InGa2Al3P6 (space group P3m1) by PET-OMAD-S (machine-learned potential) => elastic constant C44 32.65 GPa, Poisson's ratio (Hill average) 0.285, Vickers hardness (empirical estimate) 5.882 GPa, longitudinal speed of sound in a polycrystal 6.162 km/s, transverse speed of sound in a polycrystal 3.379 km/s, elastic Debye temperature 405.6 K
Rb2ZnGeSe4 (space group I-42m) by DFT (PBEsol) => static dielectric constant 9.0
ZnCdP4 (space group Pc) by vdW-DF-C09 => energy of mixing from CdP2 and ZnP2 in the Pna21 structure 11.03 meV/atom
BaSr7Sn16 (space group Pm) by HSE06 hybrid DFT (remark: doubtful: the cells may differ in a second way, such as a distortion that only some of them made, so their differences needn't come from the stated change) => computed band gap 0.00 eV
Rh3Zn (space group Pmmm) by HISS => density of states within about 0.2 eV of the Fermi level 0.578 states/eV per atom, mean Fermi velocity 4.548 10⁵ m/s
Sc2Ru4BCSi2 (space group Amm2), on the lattice of Sc2Co4BCSi2 by HSE06 hybrid DFT => density of states within about 0.2 eV of the Fermi level 0.372 states/eV per atom
GaAl4As5 (space group I-4) by DD-RSH-CAM => computed band gap 2.20 eV
TaNbW2Mo8 (space group P-1) by PET-OMAD-S (machine-learned potential) => volume 15.7 Å³ per atom
SiC (space group P4_2/mnm) by DFT-LDA => computed band gap 1.94 eV [expt.: SiC (4H, P63mc): band gap = 3.23 eV (indirect)]
CsZnTlCl4 (space group I4mm) by DFT (PBEsol) => volume 28.7 Å³ per atom
Al4GaN5 (space group Immm), -3.6% biaxial strain in the (001) plane, other dimensions held by HSE06 hybrid DFT => computed smallest direct gap 4.845 eV
InGaV2O8 (space group C2/m) by r2SCAN meta-GGA => formation energy -2.31 eV per atom
Fr2WOCl5 (space group I4mm), +3% biaxial strain in the (001) plane by DFT (PBEsol) (remark: doubtful: the average over energy may be far from the value at the Fermi level itself, and can even change the other way) => density of states within about 0.2 eV of the Fermi level 0.526 states/eV per atom
Al7P2As3Bi2 (space group R3m) by SevenNet-l3i5 (machine-learned potential) => volume 25.2 Å³ per atom
ZrNi2Si2 (space group I4/mmm) by DFT-LDA => formation energy -0.91 eV per atom
HfNb2Mo (space group P4/mmm) by DFT (PBEsol) => elastic Debye temperature 282.9 K